DFT results

Crystal, Space group, Case, Method, Remark, Result
α-Al2O3, R-3c, "Ca on Al's site next to F on O's site, in its lowest form at each charge", HSE06, not checked against measurements, "relaxation volume (charge 0) 12.7 Å³; slope of the formation energy with tensile biaxial strain in the (001) plane (charge 0) -381 meV/%; slope of the formation energy with tensile strain under uniaxial stress along [100] (charge 0, minimum over orientations) -152 meV/%; slope of the formation energy with tensile strain under uniaxial stress along [100] (charge 0, maximum over orientations) -107 meV/%"
4H-SiC, P63mc, "vacancy–vacancy complex (V(Si)–V(C)), lowest-energy structure taken separately for each charge", HSE06, the spin is unsure; not checked against measurements, "relaxation volume (charge +1, Fermi level at the valence band top) 0.5 Å³; relaxation volume (charge +1, Fermi level at the conduction band bottom) 0.8 Å³; slope of the formation energy with tensile biaxial strain in the (001) plane (charge +1, Fermi level at the valence band top) 42 meV/%; slope of the formation energy with tensile strain under uniaxial stress along [100] (charge +1, Fermi level at the valence band top, minimum over orientations) -3 meV/%; slope of the formation energy with tensile strain under uniaxial stress along [100] (charge +1, Fermi level at the valence band top, maximum over orientations) 26 meV/%"